Crystal; Symmetry; System; Method; Theoretical direct gap Eg,dir [eV]
MgZnGe2As4; I-4; -; HSE12s; 1.245
GaAl6P4As3; R3m; -1% biaxial strain in the (11-20) plane; r2SCAN; 2.009
WSTe; R3m, #160; +1% biaxial strain parallel to (0001); r2SCAN+rVV10; 1.529
Na2CuAsS4; I-42m; -; HSE06; 2.081